Computed values

amorphous In-Ga-Zn oxide (In:Ga:Zn = 2:1:3), O atom (bonded to 2 In and 2 Zn; 4.00 Å from the defect) at an O vacancy with one H 2.6 Å away (charge -1; as H on metal; the missing O was bonded to 3 In and 1 Zn; the metals nearest to the vacant site are In at 1.8 Å, Zn at 2.3 Å, In at 2.3 Å, In at 2.6 Å and Zn at 2.8 Å)
functional: LAK on r²SCAN geometries
remark: such values missed their lab check; a learned potential made the glass; it may ionize in a larger cell; metals trap two of the electrons, and in HSE06 such forms are almost never as stable as charge +1
nuclear quadrupole coupling constant C_Q of ¹⁷O: 3.21 MHz

the first transition state in the aqueous oxidation of the Si-H bond of SiH2(OH)-H by peracetic acid, 3 further explicit waters, etchant at 1 mol/L, multistep oxidation; at this point: Si-O forms and 2 H transfers
functional: ωB97M-V/SMD//B3LYP-D4
bond order (Wiberg) of the Si–H linkage to the departing fragment: 0.87
intrinsic atomic orbital (IAO) charge on the Si center: 1.00 e
net atomic charge of the leaving H from IAO population analysis: -0.21 e
Si-O WBO (bond being formed): 0.37

aqueous cleavage of the Si-H bond of Si-H at a corner of a ten-atom cage cut from silicon and capped with H, as on a (111) face (a cluster model of silicon) by acid hydrolysis with H3O⁺, with 3 extra water molecules treated explicitly, 1 mol L⁻¹ etchant, direct pathway involving no adduct
functional: LC-ωPBE-D3(BJ)/SMD//B3LYP-D4
remark: this method missed its lab check; probably too high, as the hydronium must stay beside the bond
Gibbs energy of activation at 25 °C taken as the largest increase from the reactants or any preceding minimum: 192.1 kJ mol⁻¹
common logarithm of the transition-state theory (TST) rate per bond per second in 1 molar etchant at 25 °C: -20.9

hydroxylated (001) face of monoclinic-phase HfO$_2$ bearing 7.6 bridging OH groups per square nanometer, Hf atom (in C7H12HfNO; bonded to O, N and 5 C, and to 3 O of the surface) of the adsorbed product of the step O-Hf(C5H5)(NMe2)2* + H2O → O-Hf(C5H5)(NMe2)(OH)* + HNMe2 (earlier: HfCp(NMe2)3 binds at O-H and loses NMe2 as HNMe2), θ = 0.95 nm⁻²
functional: r²SCAN ΔSCF on r²SCAN+rVV10 geometries
remark: not checked against measurements; the product may have lower forms; less sure for a transition metal in a compound
binding-energy shift of the Hf 4f7/2 photoemission line relative to the Hf site bonded to 3 N and 5 C in the gas-phase HfCp(NMe2)3 precursor: 1.11 eV
initial-state part of the Hf 4f7/2 shift (relative to Hf bonded to 3 N and 5 C in gaseous HfCp(NMe2)3): 1.97 eV
final-state (screening) part of the Hf 4f7/2 shift (relative to Hf bonded to 3 N and 5 C in gaseous HfCp(NMe2)3): -0.86 eV

low-cristobalite SiO$_2$(101) carrying 4.9 single (Q³) SiOH groups per 100 Å², reaction Sn-O-H* + Ti(OMe)4 → Sn-O-Ti(OMe)3* + MeOH (next cycle's ligand exchange; following O-H* + SnCl4 → O-SnCl3* + HCl and then O-SnCl3* + H2O → O-SnCl2(OH)* + HCl and then O-SnCl2(OH)* + H2O → O-SnCl(OH)2* + HCl and then O-SnCl(OH)2* + H2O → O-Sn(OH)3* + HCl; the grafted Sn is bonded to one O and one OH of the surface), 1.63 nm² supercell
functional: r²SCAN+rVV10
remark: other bonds change too; the starting surface has a lower form
calculated band gap of the thin slab at the transition state (surface states included): 4.41 eV
calculated thin-slab E$_g$ including surface states after reaction and desorption of any gaseous byproduct: 3.92 eV

the reaction RhCl(CO)2* → RhCl(CO)* + CO* on Rh(211) precovered with 7.5 CO per nm², 1.07 nm² cell
functional: optB88-vdW//rev-vdW-DF2
remark: the same calculation in rev-vdW-DF2 missed its lab check on clean surfaces' barriers; the saddle has no imaginary mode on a rigid slab; the saddle is mainly another motion than the bond's breaking
E$_a$ from the adsorbed reactant: 0.09 eV
TS energy shift, covered minus clean surface, gas-referenced: 1.06 eV

Mo(CH2CHCH2)Cp(CO)2 adsorbed on Mo(110) precovered with 9.1 CO per nm², surface cell area 1.75 nm²
functional: rev-vdW-DF2
remark: this method missed its lab check on clean surfaces
adsorption energy E$_{ads}$ (negative = bound): -2.99 eV

α-aluminum oxide, carbon interstitial, q = -2, defect density 1×10²⁰ cm⁻³, without phonon-carrier scattering, orientational average
functional: r²SCAN + T-matrix and Boltzmann transport
remark: this method missed its lab check on dopants that give free carriers; the defect's scattering is probably a little low
lattice thermal conductivity at 300 K with defect scattering from force-constant changes only (defect mass neglected): 27.8 W m⁻¹ K⁻¹

reaction Co(acac)3* → Co(CH3C(O)CHC(CH2)O)(acac)2* + H* on Si-terminated CoSi2(111) precovered with 2.0 N(CH3)2 per nm², 1.49 nm² cell, acac: acetylacetonate
functional: rev-vdW-DF2
length of the breaking C-H bond in the transition state: 1.49 angstrom
modulus of the imaginary harmonic frequency of the transition structure on a rigid slab: 1263 cm-1
Q$_{ads}$^TS (Bader, net): -1.44 e
ZPE(TS) − ZPE(reactant state): -0.20 eV

a-InGaZnO (In:Ga:Zn = 3:2:1), In atom (bonded to 5 O; 3.90 Å from the defect) at an O vacancy holding two H (charge +2; as one H on metal and a hydroxyl; the missing O was bonded to 3 In and 1 Ga; nearest metals In at 2.1 Å, In at 2.2 Å, Ga at 2.4 Å, In at 2.4 Å and Ga at 3.7 Å)
functional: r²SCAN
remark: not checked against measurements; a learned potential made the glass; without the cell's charged background, about 0.2 eV higher per unit of positive charge; with the core hole its sign may differ
initial-state In 1s core-level binding energy shift relative to the In average in the defect-free film: -0.23 eV
initial-state In 1s core-level binding energy shift relative to the same atom in the defect-free structure: 0.01 eV

hexagonal hafnium diboride [P6/mmm], vanadium on the hafnium site
functional: r²SCAN
Bader charge on V: 1.25 e
μ(V): 0.79 μ_B
defect relaxation volume: -4.9 Å³
closest V-B contact: 2.48 angstrom
closest V-Hf contact: 3.12 angstrom

amorphous In-Zn mixed oxide with a molar In-to-Zn ratio of 1:1, Zn atom (neighbours O at 1.92, 1.96 and 1.97 Å; H at 1.73 Å; nearest metal Zn at 2.86 Å; 1.73 Å from the defect) at interstitial H (charge -1; as H on metal; nearest metals Zn at 1.7 Å, In at 1.9 Å, Zn at 2.9 Å, Zn at 3.3 Å and Zn at 3.4 Å)
functional: r²SCAN
remark: not checked against measurements; a learned potential made the glass; usually not the lowest form at this charge; includes a lasting rearrangement of the glass; without the cell's charged background, about 0.2 eV higher per unit of positive charge; with the core hole its sign may differ
initial-state Zn 1s core-level binding energy shift relative to the Zn average in the defect-free film: 0.50 eV
initial-state Zn 1s core-level binding energy shift relative to the same atom in the defect-free structure: 0.73 eV

reaction ZrCl$_4$(g) + Si$_2$Cl$_6$(g) → Zr(SiCl$_3$)Cl$_3$(g) + SiCl$_4$(g)
functional: transition-state theory with Eckart tunneling on PBE0-D3(BJ)//ωB97X-D3(BJ)
remark: not checked against measurements
log10 k$_{HPL}$ at 100 °C (k in cm³/molecule/s): -39.5
log10 k$_{HPL}$ at 200 °C (k in cm³/molecule/s): -34.4
log10 k$_{HPL}$ at 300 °C (k in cm³/molecule/s): -31.0
log10 k$_{HPL}$ at 400 °C (k in cm³/molecule/s): -28.6

a-InGaZnO$_4$ (low density, 5.53 g/cc), O atom (bonded to 3 In and 1 Zn; 2.67 Å from the defect) at an O vacancy with one H 2.6 Å away (charge -1; as H on metal; the missing O was bonded to 2 In and 1 Zn; the metals nearest to the vacant site are In at 1.5 Å, In at 1.9 Å, Zn at 3.3 Å, Zn at 3.4 Å and Zn at 3.5 Å)
functional: r²SCAN
remark: not checked against measurements; a learned potential made the glass; the structure isn't a minimum in HSE06; metals trap two of the electrons, and in HSE06 such forms are almost never as stable as charge +1; without the cell's charged background, about 0.2 eV higher per unit of positive charge; with the core hole its sign may differ
initial-state O 1s core-level binding energy shift relative to the O average in the defect-free film: 0.29 eV
initial-state O 1s core-level binding energy shift relative to the same atom in the defect-free structure: -0.11 eV

the reaction I2* → 2 I* on Si/Ti-terminated Ti5Si3(0001)
functional: harmonic transition-state theory on r²SCAN+rVV10//rev-vdW-DF2
remark: the same calculation in rev-vdW-DF2 missed its lab check on barriers; run without spin, with rev-vdW-DF2's change with spin added; the program warned about an electronic state; no saddle was found on the path; a reactant or product has no intact minimum
log10 of the reverse rate constant in s⁻¹ at 300 °C, per site at unit coverages: -18.1

Ge(110) surface with all other sites capped by H, band of the torsion of SiH bonded to Ge (mixed with the bend of H bonded to Ge and Si; one mode per cell) at the reacting site after the step SiH3* → SiH* + H2(g) (at two bonded surface atoms (Ge-SiH3 and Ge-H)), cell area 1.4 nm²
functional: rev-vdW-DF2
remark: not checked against measurements; the product may have lower forms
IR intensity per cell from the dynamic dipole normal to the surface: 0.2 km/mol

the reactant complex of the gas-phase protolysis Zr(NH2)F3 + NH3 → Zr(NH2)2F2 + HF, singlet
functional: ωB97X-D3(BJ)
r(H–F) for the bond made in the reaction: 2.87 angstrom
bond order (Mayer) of the H–F bond formed on going from reactants to products: 0.00

HZO [Pc], strontium-titanium pair (Sr$_\text{Hf}$–Ti$_\text{Hf}$), polar orthorhombic phase, Hf and Zr in alternate (001) planes, charge -1, spin 1/2, about C1 symmetry, nucleus: Hf with 7 O at 2.03 to 2.27 Å, 2.08 Å from the atom with the most spin
functional: PBEsol on HSE06 geometries
remark: this charge is never the stable one; the isotropic part lacks core polarization
isotropic component of the ¹⁷⁷Hf hyperfine tensor: -18.7 MHz
¹⁷⁷Hf anisotropic hyperfine parameter b (A∥ = a + 2b): 0.84 MHz

gas-phase dissociation CoCp(CO)(N2)⁻ (in loosely held pieces) → CoCp(N2)⁻ + CO
functional: ωB97M-V//ωB97X-D3(BJ)
remark: not checked against measurements; the double hybrid and the other functionals disagree; spin-contaminated
E$_{diss}$ at 0 K: 1.40 eV

β-Si3N4(10-10) with 4.5 NH2 and 4.5 NH per nm², after replacing 3.0 NH2 per nm² by Br, reaction NH2(surface) + 1/2 Br2(g) → Br(surface) + 1/2 N2(g) + H2(g), 1.32 nm² cell
functional: RPBE//r²SCAN+rVV10
remark: not checked against measurements
mean energy change of the reaction on going from zero to this coverage: 0.26 eV

gaseous Co(CH3N(CH3)NH)(acac), acac: acetylacetonate
functional: ωB97X-D3(BJ)
remark: a ground state's spin is unsure
electric dipole magnitude: 1.84 D

wurtzite GaN with 16.7% Be and 16.7% Ge on the cation sublattice, 0 GPa, Ga$_{32}$Be$_8$Ge$_8$N$_{48}$ quasirandom supercell, single configuration, one polar domain
functional: r²SCAN+rVV10
remark: this method missed its lab check
piezoelectric modulus d$_{33}$: 2.0 pm/V
piezoelectric modulus d$_{31}$: -1.0 pm/V
piezoelectric modulus d$_{15}$: -2.1 pm/V
d$_{33}$,f of a substrate-clamped film along the c axis: 1.51 pm/V

As$_2$Se$_3$ glass, one H2O molecule, static, min.-energy site, 1 cell, d(center–nearest atom) = 2.62 Å in pristine glass, min. contact d(H···Se) = 2.44 Å
functional: r²SCAN+rVV10
remark: a learned potential made the glass
harmonic wavenumber ν̃ of the 7th highest guest mode in a rigid glass matrix: 190 cm-1
harmonic wavenumber ν̃ of the 8th highest guest mode in a rigid glass matrix: 120 cm-1
harmonic wavenumber ν̃ of the 9th highest guest mode in a rigid glass matrix: 50 cm-1

Mo/o-ZrO$_2$/Mo stack in short circuit ((001)-oriented Pca2_1 film, (110)-oriented metal), 8 cation planes thick, bcc Mo strained to fit the film, abrupt single-domain model, polarization counted from cubic fluorite, with 1/2 O removed for each outermost cation at its top interface, polarized away from the top interface, planes counted from the interface that the polarization points away from
functional: r²SCAN+rVV10
remark: not checked against measurements
g(E$_F$) for cation layer 1: 0.16 per eV per cation
g(E$_F$) for cation layer 2: 0.0092 per eV per cation
g(E$_F$) for cation layer 3: 0.00062 per eV per cation
g(E$_F$) for cation layer 4: 6.2e-05 per eV per cation
g(E$_F$) for cation layer 5: 5.1e-05 per eV per cation
g(E$_F$) for cation layer 6: 0.00059 per eV per cation